Computed values

low-density non-crystalline InGaZnO₄ (mass density 5.24 g/cm³), Zn atom (neighbours O at 1.93, 1.94 and 2.06 Å; nearest metal Zn at 2.86 Å; 1.97 Å from the defect) at an O vacancy (charge +1; the missing O was bonded to 1 Ga and 2 Zn; nearest metals Ga at 1.8 Å, Zn at 2.0 Å, Zn at 2.2 Å, Zn at 3.0 Å and Ga at 3.6 Å) by r2SCAN (remark: not checked against measurements; a learned potential made the glass; the isotropic part lacks core polarization; this form is never the stable one in HSE06) -> ⁶⁷Zn isotropic hyperfine parameter A_iso 132 MHz, smallest-magnitude principal value of the ⁶⁷Zn hyperfine tensor 125 MHz, principal value of A(⁶⁷Zn) with the second-largest magnitude 128 MHz, ⁶⁷Zn HFC tensor principal value of greatest magnitude 144 MHz